Calculated properties

With HSE06 ΔSCF on r2SCAN+rVV10 geometries, we obtain for a C atom (in C5MoO5; bonded to O and Mo, and to N of the surface; C-O 1.27 Å, C-Mo 2.06 Å, C-surface N 1.44 Å) of reacted Mo(CO)6 (split into C5MoO5 (on N and Si) and CO (on N and Si)) on bare β-Si3N4(0001) (coverage 0.67 per nm²) (remark: its lab check passed, but had no case like this; the surface is metastable, as it has a lower form; other products may be lower; less sure, as electrons probably drifted into a level that the hole pulls down) a core-level C 1s binding energy (from the vacuum level of the adsorbate-free surface, calibrated to one measured line) of 293.00 eV. With PBEsol ΔSCF on r2SCAN+rVV10 geometries, we obtain for a C atom (in C12H31MoN4; bonded to 3 H and N; C-N 1.47 Å; one of 2 alike) of reacted Mo(NtBu)2(NMe2)2 (turned into C12H31MoN4 (with H from the slab, on O)) on dimerized Si(100) (2×1) fully covered by OH/H pairs, one per dimer, with the OH groups in line along one side of the row (coverage 0.42 per nm²) (remark: its lab check passed, but had no case like this; the surface is metastable, as it has a lower form; other products may be lower) a core-level C 1s binding energy (from the vacuum level of the adsorbate-free surface, calibrated to one measured line) of 289.85 eV. Calculations on a C atom (bonded to H and 2 C; one of 5 alike) of intact adsorbed aniline on (-111)-oriented monoclinic HfO2 with a hydroxylated surface holding 2.3 terminal OH, 2.3 bridged OH and 2.3 H2O per square nanometre (coverage 0.76 per nm²) with PBEsol ΔSCF on r2SCAN+rVV10 geometries (remark: its lab check passed, but had no case like this) yield a core-level C 1s binding energy (from the vacuum level of the adsorbate-free surface, calibrated to one measured line) of 289.88 eV. With HSE06 ΔSCF on r2SCAN+rVV10 geometries, we obtain for a C atom (in a molecule with no bond to the surface; bonded to H, 2 C and Ru; one of 10 alike) of intact adsorbed RuCp2 on hydroxyl-covered (0001) face of alpha-Al2O3 bearing 15.3 bridged OH groups per square nanometre (coverage 0.73 per nm²) (remark: its lab check passed, but had no case like this) a core-level C 1s binding energy (from the vacuum level of the adsorbate-free surface, calibrated to one measured line) of 289.29 eV.